First-principles data

* H* on Rh(111) with 4.0 pre-adsorbed CO* per nm², slab cell with a surface area of 1.01 nm²: rev-vdW-DF2 (remark: this method missed its lab check on clean surfaces) H2(g)-referenced formation energy -0.50 eV, change in E_ads with respect to the pristine surface (positive = less strongly bound) 0.02 eV
* CH3CH(CH)OH(ads) on Co(0001): r2SCAN+rVV10//rev-vdW-DF2 (remark: the same calculation in rev-vdW-DF2 missed its lab check) E_form (ref. CH4(g), H2O(g), H2(g)) 2.74 eV
* O interstitial in amorphous In-Ga-Zn-O (In:Ga:Zn = 1:1:4), at a site where it rests at charge 0 as a peroxide ion, with O bonded to Zn at 1.94 Å, Zn at 2.02 Å, Zn at 2.26 Å, and O bonded to In at 2.11 Å, In at 2.19 Å, Fermi level at the conduction band minimum, against ½O2: HSE06 (remark: a learned potential made the glass; not checked against measurements, and a related check on crystals missed; a single hole may be bound too weakly; one site in one model) E^f (q = -1) 0.74 eV
* Al(hfac)(CH3) adsorbed on Cu(111), hfac: hexafluoroacetylacetonate: optB88-vdW//rev-vdW-DF2 (remark: the same calculation in rev-vdW-DF2 missed its lab check) formation energy relative to Al(s), CH4(g), H2O(g), HF(g) and H2(g) 6.96 eV
* CHC(O)O adsorbed on Ru(10-15): optB88-vdW//rev-vdW-DF2 (remark: the same calculation in rev-vdW-DF2 missed its lab check) E_form (ref. CH4(g), H2O(g), H2(g)) 1.73 eV
* low-density amorphous InGaZnO4 (mass density 4.75 g/cm³) containing an O_i defect, where the defect of charge 0 is a peroxide species, first O coordinated to Ga at 1.91 Å and Zn at 2.03 Å, second to Ga at 1.89 Å and Zn at 2.20 Å, EF at the bottom of the conduction band, with respect to 1/2 O2: r2SCAN (remark: a learned potential made the glass; not checked against measurements, and a related check on crystals missed; a single hole may be bound too weakly; one site in one model; a lower form of another sort isn't counted) E^f (q = -1) 0.24 eV
* CH2CC adsorbed on Al3Sc(111) exposing both Al and Sc atoms: rev-vdW-DF2 (remark: this method missed its lab check) ΔE_form (ref. CH4(g) and H2(g)) 4.12 eV
* SiHBr2 adsorbed on Si-terminated hexagonal MoSi2(10-11): optB88-vdW//rev-vdW-DF2 (remark: the same calculation in rev-vdW-DF2 missed its lab check; the surface itself rearranges; some starts fell apart, so it may be short-lived) E_form (ref. HBr(g), SiH4(g), H2(g)) -2.44 eV
* one N atom replacing one O atom in amorphous In-Zn oxide (In:Zn atomic ratio 1:2), O site with Zn–O = 1.96 Å and In–O = 2.22, 2.23, 2.26 Å before defect formation, EF = E_CBM, chemical potentials from ½N2 and ½O2: HISS (remark: a learned potential made the glass; not checked against measurements, and a related check on crystals missed; one site in one model) E^f (q = +1) 6.40 eV, E^f (q = -1) 3.78 eV
* MoO(HCl)(NH2) adsorbed on Mo/N-terminated β-Mo2N(001): r2SCAN+rVV10//rev-vdW-DF2 (remark: the same calculation in rev-vdW-DF2 missed its lab check; some starts fell apart, so it may be short-lived) formation energy relative to Mo(s), HCl(g), NH3(g), H2O(g) and H2(g) -1.57 eV
* intact O2 molecule in the interstitial space of amorphous In–Ga–Zn oxide (In/Ga/Zn = 1/4/1), next to a cavity, relaxed structure at charge 0: triplet O2 bound to Zn through one O at 2.44 Å, second O not metal-bound, EF at CBM, vs. O2(g): HSE06 (remark: a learned potential made the glass; not checked against measurements, and a related check on crystals missed; without dispersion; one site in one model) E^f (q = 0) 1.63 eV, E^f (q = -1) 0.95 eV, E^f (q = -2) -0.31 eV
* CN on Si-precovered (16.1 nm⁻²), Si-terminated CoSi2(111), slab cell with a surface area of 1.12 nm²: r2SCAN+rVV10//rev-vdW-DF2 (remark: the same calculation in rev-vdW-DF2 missed its lab check on clean surfaces) E_form (ref. CH4(g), NH3(g), H2(g)) 2.83 eV, change in E_ads with respect to the pristine surface (positive = less strongly bound) 0.14 eV
* MoF on I-precovered Mo(110) (6.2 I/nm²), slab cell with a surface area of 1.12 nm²: RPBE//rev-vdW-DF2 (remark: the same calculation in rev-vdW-DF2 missed its lab check on clean surfaces) formation energy relative to Mo(s), HF(g) and H2(g) 0.50 eV, change in E_ads with respect to the pristine surface (positive = less strongly bound) 0.84 eV
* Ir(CH2CCH2)(ads) on Ir(111): optB88-vdW//rev-vdW-DF2 (remark: the same calculation in rev-vdW-DF2 missed its lab check) formation energy relative to Ir(s), CH4(g) and H2(g) 3.69 eV
* an O vacancy near the interface of amorphous Al2O3 on amorphous InGaZnO4, 2.5 Å into the amorphous InGaZnO4 from interface 2, at a site bonded to 1 Ga + 2 In + 1 Zn, Fermi level at the VBM of amorphous InGaZnO4, against O2 molecules: HISS (remark: one site in one model; not converged with the cell's size; not checked against measurements) defect formation energy E_f for q = 0 3.65 eV
* O-site N dopant in amorphous InGaZnO (In/Ga/Zn = 2/3/1), O site with bond lengths of 1.95, 2.12 Å (O–Ga) and 2.13, 2.30 Å (O–In) before defect formation, εF at the CBM, μ = ½E(N2) and ½E(O2): HSE06 (remark: a learned potential made the glass; not checked against measurements, and a related check on crystals missed; a single hole may be bound too weakly; one site in one model) E^f (q = 0) 4.79 eV
* intact H2 molecule in the interstitial space of amorphous In–Ga–Zn oxide (In/Ga/Zn = 10/1/1), mean of sites neighboring voids, εF at the CBM, chemical potential set by H2 gas: HSE06 (remark: a learned potential made the glass; not checked against measurements) defect formation energy for undissociated H2 at charge 0 0.28 eV
* near-interface oxygen vacancy in a-SiO2/a-InGaZnO4, structural model 2, mixed In/Zn coordination (1 In, 2 Zn), 1.2 Å inside a-InGaZnO4 from interface 1, EF at the top of the a-InGaZnO4 valence band, μ set by molecular O2: HSE06 (remark: one site in one model; the defect moves or rebonds away from this site; a nearby site is lower; not converged with the cell's size; a lower structure may be missing; not checked against measurements) defect formation energy E_f for q = +2 -2.12 eV
* cyclo[CH2CH2CH2CHCHCH] adsorbed on Si-terminated C49-TiSi2(021) (axes a < c < b): optB88-vdW//rev-vdW-DF2 (remark: the same calculation in rev-vdW-DF2 missed its lab check; the surface itself rearranges) ΔE_form (ref. CH4(g) and H2(g)) 4.61 eV
* SiClN(CH3)2 adsorbed on CoSi(100) exposing both Co and Si atoms: r2SCAN+rVV10//rev-vdW-DF2 (remark: the same calculation in rev-vdW-DF2 missed its lab check; the slab's lower magnetic state isn't used) formation energy relative to CH4(g), NH3(g), SiH4(g), HCl(g) and H2(g) -0.93 eV
* F interstitial in amorphous In-Ga-Zn-O (In:Ga:Zn = 1:1:2), site where it relaxes to a fluoride ion in the -1 charge state, d(F–Ga) = 1.95 Å, d(F–In) = 2.38, 2.39 Å, EF = EC, μ_F = ½E(F2): HSE06 (relaxed in HSE06) (remark: a learned potential made the glass; not checked against measurements; one site in one model) E^f (q = -1) -3.16 eV
* O-site N dopant in amorphous InGaZnO (In/Ga/Zn = 1/3/2), mean across 4 sites, defect anion's nearest neighbours 2 Ga and 1 Zn, Fermi level at Ec, referred to ½N2 and ½O2: HSE06 (remark: a learned potential made the glass; not checked against measurements, and a related check on crystals missed; a single hole may be bound too weakly) E^f (q = 0) 4.63 eV
* O-site N dopant in amorphous InGaZnO (In/Ga/Zn = 4/2/3), O site with Zn–O = 2.08 Å and In–O = 2.11, 2.18, 2.21 Å before defect formation, EF = E_CBM, chemical potentials from ½N2 and ½O2: HISS (remark: a learned potential made the glass; not checked against measurements, and a related check on crystals missed; a single hole may be bound too weakly; one site in one model) E^f (q = 0) 5.13 eV
* Ta(NH2) adsorbed on the N-terminated (10-11) surface of ε-TaN: optB88-vdW//rev-vdW-DF2 (remark: the same calculation in rev-vdW-DF2 missed its lab check) formation energy relative to Ta(s), NH3(g) and H2(g) -0.64 eV